Calculated properties

According to HSE06 on r2SCAN geometries, an O atom (neighbours Ga at 2.00 Å (which has 4 O), Ga at 2.07 Å (5 O), Zn at 2.14 Å (4 O), In at 2.16 Å (5 O); 2.42 Å from the defect) at an O vacancy holding one H (charge +1; as H on metal; the missing O was bonded to 3 In and 1 Ga; nearest metals Ga at 1.9 Å, In at 2.2 Å, In at 2.3 Å, In at 2.7 Å and Zn at 3.0 Å) in amorphous In-Ga-Zn oxide (In:Ga:Zn = 3:1:2) (remark: such values missed their lab check; a learned potential made the glass) has a ¹⁷O C_Q of 4.00 MHz and an EFG asymmetry parameter η of 0.77.
At the HSE06 on r2SCAN geometries level, an O atom (bonded to 2 In and 1 Ga; 3.79 Å from the defect) at an O vacancy (charge +2; the missing O was bonded to 3 In and 1 Ga; nearest metals Ga at 2.3 Å, In at 2.3 Å, In at 2.4 Å, In at 2.7 Å and Ga at 2.9 Å) in amorphous ternary oxide containing indium and gallium in a mole ratio of 1 to 2 (remark: such values missed their lab check; a learned potential made the glass) shows a ¹⁷O C_Q of 5.04 MHz.